Compound & Symmetry & System & Theory & Remark & Result \\
\hline
tetragonal EuZn₂Ga₂ & #129 & - & HSE06 & - & calculated band gap 0.00 eV \\
AgAuB2O4 & C2 & - & BLYP+D3(BJ) & doubtful: it relaxed to a cell whose proportions differ from the given one's by over 8% & highest zone-centre vibration of the computed cell 1262 cm⁻¹; energy of mixing from AgBO2 and AuBO2 in the C2/c structure -15.39 meV/atom \\
tetragonal W₅Ir₄Ni & #123 & (110) face, 7.7 Å slab & HSE06 & - & work function 4.80 eV \\
orthorhombic ordered GaP₀.₅As₀.₅ & #26 & neutral vacant P site (site 1 of 2), supercell of 32 atoms & HSE06 & doubtful: a missing or small moment may come from starting with too little spin, or none & calculated gap between filled and empty levels 0.000 eV; net spin moment of the cell 0.000 μB; largest spin moment on one atom 0.000 μB \\
L12 TiPt₃ & - & Sn on the Pt site, site fraction 1/24 & r2SCAN & - & density of states within about 0.4 eV of the Fermi level 0.890 states/eV per atom \\
orthorhombic SrMg₂Rh & #63 & - & r2SCAN & - & density of states within about 0.4 eV of the Fermi level 0.485 states/eV per atom \\
orthorhombic AgAl₃ & #59 & - & MACE-MPA-0 (machine-learned potential) & - & formation energy -0.02 eV/atom \\
monoclinic Ca₂LaCu₄Ga₂ & #12 & (110) face, 7.8 Å slab & HSE06 & - & density of states within about 0.2 eV of the Fermi level 0.480 states/eV per atom \\
tetragonal Cu₈Ge & #139 & - & PET-OMat-S (machine-learned potential) & - & bulk modulus 127 GPa \\
orthorhombic RuRh₅Al₆ & #71 & - & r²SCAN+SOC & - & density of states within about 0.4 eV of the Fermi level 0.163 states/eV per atom \\
monoclinic Co₂AsO₄Cl & #11 & Mo on the As site, site fraction 1/4 & r2SCAN & - & substitution energy -1.91 eV \\
trigonal VTiTaC₃ & #156 & neutral O interstitial defect, supercell of 24 atoms & LDA & - & density of states within about 0.4 eV of the Fermi level 0.328 states/eV per atom \\
BaCuSn & C2/m & (110) surface, 8.3 Å film & r2SCAN & - & mean distance to the nearest neighbour 2.728 Å; distance between the film's outermost nuclei 7.177 Å; shortest distance between two atoms 2.481 Å \\
trigonal KNaPH & #156 & Rb on the K site, site fraction 1/18 & HSE06 & - & calculated widest gap near the Fermi level 1.849 eV; calculated gap between filled and empty levels 1.849 eV \\
triclinic ordered PbSe₀.₂₅Te₀.₇₅ & #2 & Bi on the Pb site (next to 1 Se and 5 Te), site fraction 1/16 & PBEsol & - & calculated widest gap near the Fermi level 0.374 eV; calculated gap between filled and empty levels 0.000 eV \\
TiPd6Bi & P4/mmm & - & r2SCAN & - & density of states within about 0.4 eV of the Fermi level 0.498 states/eV per atom \\
monoclinic MnSbS₂Br & #12 & - & revTPSS & - & largest spin moment on one atom 4.443 μB \\
hexagonal Ca₃Sn & #194 & - & HSE06 & - & density of states within about 0.2 eV of the Fermi level 0.251 states/eV per atom \\
TiNb2Ru6Al3 & I4/mmm & neutral Ru vacancy (next to 4 Al, 2 Nb and 2 Ti), 24-atom cell & rev-vdW-DF2 & - & density of states within about 0.4 eV of the Fermi level 0.366 states/eV per atom \\
Ti4WMn5 & P4/mmm & (110) surface, 8.3 Å film & r2SCAN & doubtful & density of states within about 0.2 eV of the Fermi level 0.847 states/eV per atom; spin polarisation near the Fermi level -40.45 %; largest spin moment on one atom 3.079 μB \\
hexagonal Ca₂RuGa₃ & #194 & (10-10) face, 4.7 Å slab & HSE06 & - & density of states within about 0.2 eV of the Fermi level 0.482 states/eV per atom \\
Pt3Se4 & I41/amd & Ni substituting for Pt (6-fold site), 1 in 12 & HISS & - & density of states within about 0.4 eV of the Fermi level 0.192 states/eV per atom \\
SrAu2AgZn2 & P-3m1 & - & PET-MAD-S 1.6 (machine-learned potential) & - & volume 20.7 Å³/atom \\
orthorhombic TiNbNi₂ & #74 & - & PBEsol & - & longitudinal speed of sound in a polycrystal 5.981 km/s; transverse speed of sound in a polycrystal 3.002 km/s; elastic Debye temperature 420.2 K \\
MgScRhZn & F-43m & Pd substituting for Rh, 1 in 8 & OFR2 & - & density of states within about 0.4 eV of the Fermi level 0.588 states/eV per atom \\
hexagonal Sc₄InN₃ & #194 & neutral Sc antisite on the In site, supercell of 48 atoms & r2SCAN & - & density of states within about 0.4 eV of the Fermi level 0.358 states/eV per atom \\
orthorhombic NbIr & #51 & Mo on the Nb site (site 2 of 2), site fraction 1/12 & PBEsol & - & substitution energy 0.37 eV \\
TaTiMoAl8Ni & P3m1 & - & PET-OMat-S (machine-learned potential) & - & elastic Debye temperature 490.8 K \\
tetragonal BeCdO₂ & #122 & (110) face, 6.5 Å slab & PET-OMat-S+D3(BJ) (machine-learned potential) & - & surface energy 1.25 J/m2 \\
Fe2PtNi & I-4m2 & (100) surface, 3.7 Å film & PBEsol+DMFT & - & largest lasting moment of a d shell in the paramagnet 2.839 μB; largest instantaneous moment of a d shell 2.958 μB \\
tetragonal RbSn₂Cl₅ & #140 & Ga on the Sn site, 25% Ga doping & LDA+SOC & - & net spin moment of the cell 0.999 μB; largest spin moment on one atom 0.358 μB; largest orbital moment on one atom, in size 0.001 μB \\
CaInAlS4 & Cmcm & - & r2SCAN & - & calculated widest gap near the Fermi level 1.919 eV; calculated gap between filled and empty levels 1.919 eV \\